TeCrO6 (space group No. 6) by r²SCAN (remark: doubtful: it includes the strain energy of another functional's geometry) => energy of formation -1.1 eV/atom
(110)-oriented LiNiCdIn surface (space group No. 216), 4.5 Å film by PET-OMat-S (machine-learned potential) => surface energy 0.8 J/m2
CuCd2ScS4 (space group No. 121) by SCAN (remark: doubtful: it includes the strain energy of another functional's geometry) => energy of formation -1.0 eV/atom
wolframite InTaO4 (space group P2/c), neutral In vacancy, 24-atom cell, from the pure elements by GGA-PBEsol => defect formation energy 9.5 eV
Hg2PBr (space group No. 160) by PBE+D3(BJ) => energy of formation -0.1 eV/atom
antimony selenoiodide (space group No. 62), S dopant on a Se site (S(Se)), 1 in 8 by PET-OMat-S+D3(BJ) (machine-learned potential) => substitution energy -0.2 eV
(001)-oriented Ta2NbGe6 surface (space group No. 21), 6.8 Å film by r²SCAN (remark: doubtful: it includes the strain energy of another functional's geometry) => surface energy 2.0 J/m2
WTe2 (space group Pmn21), neutral Te vacancy (site 3 of 4), 24-atom cell, Te-rich by PET-OMat-S (machine-learned potential) (remark: doubtful: it includes the strain energy of another functional's geometry) => defect formation energy 2.1 eV
CdMgCl4 (space group No. 12), 2D sheet, 3 layers by PBE+D3(BJ) => mean electron mass 0.42 m_e
Y2CH2 (space group No. 164), N dopant on a C site (N(C)), 1 in 6 by GGA-PBEsol => substitution energy -3.3 eV
(11-20)-oriented HfSiC2 surface (space group No. 156), 8.4 Å film by GGA-PBEsol => electron affinity 2.6 eV
TiW6 (space group No. 12) by GGA-PBEsol => volume 16 Å³/atom
(001)-oriented anosovite-type tantalum(V) nitride surface, 20.7 Å film by GGA-PBE => electron affinity 3.6 eV
TiHfO4 (space group No. 51), neutral Ti-on-Hf antisite defect (Ti(Hf)), 24-atom cell by GGA-PBE => mean outward shift of the defect site's first shell of neighbours -0.108 Å, largest shift of a host atom 0.110 Å
TiMoGe2 (space group P-6m2), (010) surface, 7.6 Å film by GGA-PBE => density of states within about 0.2 eV of the Fermi level 0.855 states/eV per atom
(001)-oriented rutile-type silica surface, 6.7 Å film by r²SCAN+D3(BJ)-ATM => electron affinity 3.9 eV; vs experimental value: SiO2 (amorphous): electron affinity = 0.9 eV (298 K)